Calculated properties

With PBEsol, we obtain for FeMn3Ni3 (space group R3m) a DOS near EF (about ±0.2 eV) of 1.513 states/eV per atom. Calculations on La4O3 (space group I4/mmm) (biaxially strained by +0.5% in the (001) plane) with r2SCAN yield a DOS near EF (about ±0.2 eV) of 0.671 states/eV per atom, an energy relative to the unstrained structure of 0.611 meV atom⁻¹ and an average in-plane stress (tensile positive) of 0.991 GPa. With PBEsol+SOC, we obtain for MgTaCo4Ga2 (space group P4/mmm) a DOS near EF (about ±0.2 eV) of 0.635 states/eV per atom, a maximum local spin moment of 0.311 μ_B and a max. abs. orbital moment on a single atom of 0.014 μ_B. With LDA, we obtain for CoAu5 (space group Cmmm) (remark: not the ground state) a DOS near EF (about ±0.2 eV) of 1.175 states/eV per atom, a spin polarization P close to the Fermi level of -74.55 % and a maximum local spin moment of 1.643 μ_B. Calculations on MoP2 (space group C2/m) (-2.4% uniaxial strain along [001]) with OFR2 yield a DOS near EF (about ±0.2 eV) of 0.296 states/eV per atom. Calculations on In2NP (space group P4/nmm) (at 2 GPa) with vdW-DF yield a DOS near EF (about ±0.2 eV) of 0.334 states/eV per atom. Calculations on TiNb2TaC4 (space group P2/m) (sheared by +3.6% between the [100] and [010] axes) with TM yield a DOS near EF (about ±0.2 eV) of 0.339 states/eV per atom. With r2SCAN, we obtain for IrCoPb2 (space group P4/mmm) a DOS near EF (about ±0.2 eV) of 0.564 states/eV per atom, a mean Fermi velocity ⟨vF⟩ of 4.599 10⁵ m/s, a spin polarization P close to the Fermi level of -21.73 % and a maximum local spin moment of 1.716 μ_B. Calculations on hexagonal ZrO (space group P-62m) (+1.5% biaxial strain in the (0001) plane, other dimensions held) with TPSS yield a DOS near EF (about ±0.2 eV) of 0.058 states/eV per atom. With r2SCAN, we obtain for CoTe (space group I4/m) a DOS near EF (about ±0.2 eV) of 0.723 states/eV per atom. Calculations on Mn2FeCoP4 (space group I-4) with WC yield a DOS near EF (about ±0.2 eV) of 0.784 states/eV per atom, a spin polarization P close to the Fermi level of -29.32 % and a maximum local spin moment of 1.627 μ_B. With vdW-DF3-opt1, we obtain for TaMoSi2C4 (space group P3m1) (under an applied pressure of 2 GPa) a DOS near EF (about ±0.2 eV) of 0.397 states/eV per atom. Calculations on Pt2Si (space group Fm-3m) with optB86b-vdW yield a DOS near EF (about ±0.2 eV) of 0.594 states/eV per atom and a mean Fermi velocity ⟨vF⟩ of 5.023 10⁵ m/s. With PBEsol, we obtain for V5Ru2Fe (space group I4/mmm) (uniaxial [001] strain of +2%) a DOS near EF (about ±0.2 eV) of 0.867 states/eV per atom, an energy relative to the unstrained structure of 5.361 meV atom⁻¹ and an applied uniaxial stress (σ > 0 for tension) of 6.988 GPa. Calculations on Au2In4Sn (space group I4mm) (uniaxial [001] strain of -2.4%) with PBEsol yield a DOS near EF (about ±0.2 eV) of 0.432 states/eV per atom, an energy relative to the unstrained structure of 1.479 meV atom⁻¹ and an applied uniaxial stress (σ > 0 for tension) of -0.755 GPa. Calculations on VHfCN (space group R3m) with rSCAN yield a DOS near EF (about ±0.2 eV) of 0.425 states/eV per atom and a mean Fermi velocity ⟨vF⟩ of 4.179 10⁵ m/s. With WC, we obtain for WPd8 (space group I4/mmm) (at the lattice parameters of WRu8) a DOS near EF (about ±0.2 eV) of 0.718 states/eV per atom. Calculations on Co3Pd5 (space group P4/mmm) (biaxially strained by -1.5% in the (001) plane) with LDA yield a DOS near EF (about ±0.2 eV) of 0.989 states/eV per atom, a spin polarization P close to the Fermi level of -64.37 %, a maximum local spin moment of 1.909 μ_B, a MAE per atom (> 0 for easy axis) of -0.040 meV atom⁻¹, a magnetocrystalline anisotropy constant K (K > 0 for an easy axis) of -0.504 MJ/m³ and an atomic orbital magnetic moment (most magnetic element) of 0.091 μ_B. With LAK, we obtain for Ni2PtCu4Al3 (space group P3m1) (under an applied pressure of 16 GPa) a DOS near EF (about ±0.2 eV) of 0.334 states/eV per atom. With AM05, we obtain for In5NSb4 (space group R3m) a DOS near EF (about ±0.2 eV) of 0.175 states/eV per atom. With r2SCAN, we obtain for ZrNi2Si2 (space group I4/mmm) (biaxially strained by +1% in the (001) plane) a DOS near EF (about ±0.2 eV) of 0.520 states/eV per atom, an energy relative to the unstrained structure of 1.977 meV atom⁻¹ and an average in-plane stress (tensile positive) of 2.391 GPa. Calculations on In4Sb3Se (space group Cmmm) with r2SCAN yield a DOS near EF (about ±0.2 eV) of 0.486 states/eV per atom. Calculations on Co3Cu3Al2 (space group Amm2) with PBEsol yield a DOS near EF (about ±0.2 eV) of 0.919 states/eV per atom, a spin polarization P close to the Fermi level of -49.73 % and a maximum local spin moment of 0.870 μ_B. With SCAN+rVV10, we obtain for LiNbPt2 (space group P4/mmm) a DOS near EF (about ±0.2 eV) of 0.535 states/eV per atom.